First-principles data

BaSrTe$_{2}$O$_{8}$ in R-3 | hybrid DFT (HSE06) | B$_{0}$ 36 GPa
Ag$_{3}$Tl$_{3}$TeSe$_{5}$ in Cm | DFT (PBEsol) | B$_{0}$ 63 GPa
BeCu2SiS4 in I-42m | PET-OMAD-S (machine-learned potential) | B$_{0}$ 93 GPa
WRu$_{2}$Ir in P4/mmm | SevenNet-0 (machine-learned potential) | B$_{0}$ 311 GPa
Ca$_{6}$SnS$_{8}$ in Fm-3m | DFT (PBEsol) | B$_{0}$ 53 GPa
Ca6Te2Se3 in C2/m | MACE-MPA-0 (machine-learned potential) | B$_{0}$ 29 GPa
Pd$_{6}$Cu$_{2}$AgZn$_{3}$ in P-1 | PET-MAD-S 1.6 (machine-learned potential) | B$_{0}$ 137 GPa
Ca$_{5}$MgSe$_{6}$ in Cm | DFT (PBEsol) | B$_{0}$ 36 GPa